Crystal & Symmetry & Case & measured & Functional & Remark & Surface energy [J m⁻²] \\
\hline
orthorhombic FeNiB₂(010) surface & Pmn2₁, #31 & 5.1 Å thin film & - & PET-OMat-S (machine-learned potential) & - & 2.09 \\
o-zirconium ruthenium phosphide(010) surface & - & 5.8 Å thin film & - & PET-MAD-S 1.6 (machine-learned potential) & - & 2.47 \\
trigonal CdHgSe₂(112̄0) surface & P3m1, #156 & 4.3 Å thin film & - & PET-OMat-S (machine-learned potential) & - & 0.14 \\
tetragonal ZrTi₂N₃(110) surface & I4/mmm, #139 & 6.6 Å thin film & - & DFT (LDA) & doubtful: it includes the strain energy of another functional's geometry & 1.70 \\
rhombohedral CdPb(112̄0) surface & R3̄m, #166 & 6.8 Å thin film & - & DFT (PBEsol) & - & 0.38 \\
damiaoite (PtIn₂) & - & (111)-oriented surface, 7.5 Å thin film & - & DFT (PBE) & - & 0.70 \\
CoNiSi4 & C2/m & (100) surface, 18.5 Å film & - & PET-OMat-S (machine-learned potential) & - & 1.30 \\
MoP2 & Cmc21 & (010) surface, 11.2 Å film & - & DFT (r2SCAN) & doubtful: it includes the strain energy of another functional's geometry & 1.36 \\
hexagonal PdNiSi(101̄0) surface & P6̄2m, #189 & 10.7 Å thin film & - & DFT (PBE) & - & 1.70 \\
trigonal PtNi₂(101̄1) surface & P3̄m1, #164 & 6.4 Å thin film & - & DFT (PBEsol) & - & 2.40 \\
tetragonal KCdSb(100) surface & P4/nmm, #129 & 7.2 Å thin film & - & DFT (PBEsol) & - & 0.39 \\
rhombohedral KScO₂(112̄0) surface & R3̄m, #166 & 9.6 Å thin film & - & DFT (PBEsol) & - & 1.03 \\
face-centered cubic ytterbium(001) surface & - & 10.7 Å thin film & - & PET-OMat-S (machine-learned potential) & - & 0.86 \\
orthorhombic SnGeO₄(100) surface & Cmmm, #65 & 6.5 Å thin film & - & DFT (PBE) & doubtful: it includes the strain energy of another functional's geometry & 0.78 \\
elemental bismuth-I(0001) surface & - & 15.5 Å thin film & Bi (phase not stated): mean surface energy = 0.5 J/m² (513 K) & WC & doubtful: it includes the strain energy of another functional's geometry & 0.32 \\
Ga2AsN & Cm & (010) surface, 16.0 Å film & - & DFT (PBE) & doubtful: it includes the strain energy of another functional's geometry & 0.55 \\